formula, symmetry, method, result
UPd2Si2, I4/mmm, r²SCAN, interband contribution to ε2 at 0.5 eV 77; interband contribution to ε2 at 0.75 eV 46; interband contribution to ε2 at 1 eV 32; interband contribution to ε2 at 1.25 eV 24; interband contribution to ε2 at 1.5 eV 21; interband contribution to ε2 at 2 eV 16
Ti2MoNi9, P4/mmm, r²SCAN, interband contribution to ε2 at 3 eV 23; interband contribution to ε2 at 5 eV 6.7